[DFT-r2SCAN] As6 O25 Si5 (R3̄): volumetric mass density = 3.47 g/cm^3, decomposition energy (negative if stable) = 32 meV/atom, cohesive energy of the solid = 5.03 eV atom⁻¹
[DFT-r2SCAN] Sr2MgNi2 (P4/mbm): volumetric mass density = 4.28 g/cm^3, decomposition energy (negative if stable) = 206 meV/atom, cohesive energy of the solid = 2.81 eV atom⁻¹, DOS at the Fermi level = 0.59 per eV per atom
[DFT-r2SCAN] Li1 O2 Tl1 (R3̄m): high-frequency dielectric constant ε∞ (r2SCAN) = 4.73
[VASP (PBE)] Rh on Rh(100), at 570 K and 0.05 ML/s: intralayer diffusion barrier = 0.800 eV, activation barrier for downward interlayer transport = 1.03 eV, log₁₀ of the island density N in cm⁻² = 12.19, uncovered seed fraction at 1 ML = 29.7 %, share of atoms swapped into the seed layer = 0.0 %
[r²SCAN+rVV10] Na1 O1 Rb1 (P4/nmm): cell volume per atom = 17.4 Å³/atom
[VASP (PBEsol with hybrid band edges)] GaAs, doped with 10^20.6 cm⁻³ Be and 10^19.7 cm⁻³ Se, grown at 900 °C with anion share 0.65: base-10 logarithm of the hole concentration per cm³ = 20.25, acceptor ionization energy = 0.0202 eV, log₁₀ of the concentration of compensating charges in cm⁻³ = 19.9, thermodynamic supersaturation = 0.0146 eV
[DFT-HSE06] Li2 O4 Pb1 Zn1 (Pmn2₁): calculated minimum direct band gap = 2.36 eV
[r²SCAN+rVV10] Ba1 Bi1 Sb1 Zn1(105) surface (I4/mmm): specific surface energy = 0.58 J m-2
[r²SCAN+D4] GeNF (R-3m), (11-23) surface: specific surface energy = 0.13 J m-2
[DFT-r2SCAN] Ge2 In1 Ir1 La1 (P4/nmm): net spin moment = 0.00 μB per atom
[DFT-HSE06] Bi1 Na3 S4 (P4̄2₁c): calculated band gap = 1.77 eV
[DFT-r2SCAN] Pb3 Pt1 (Cmcm): net spin moment = 0.00 μB per atom